Simulation summary

delafossite PdRhO2 (11-23) | r²SCAN | surface energy 1.62 J/m²
SrGa2Te4 (Cccm, no. 66) | r2SCAN+rVV10 | bulk modulus 28 GPa
V2CrCo3Ga2 (Pn-3m, no. 224) | r²SCAN | density 8.19 g/cm³ | energy above competing phases 25 meV/atom | cohesive energy 4.34 eV/atom | states at Fermi level 0.31 per eV per atom
Ti3SbN (Imma), (031) surface | r²SCAN | work function 4.02 eV